Simulation summary

When tetragonal In4AgPd3Ca2 (P-4m2) is calculated with MACE-MPA-0 (machine-learned potential) (remark: without LO-TO splitting), the highest zone-center phonon is 176 cm-1.
When BaMg2Cd3 (P4/mmm) is calculated with HSE06 (remark: without LO-TO splitting), the highest zone-center phonon is 183 cm-1.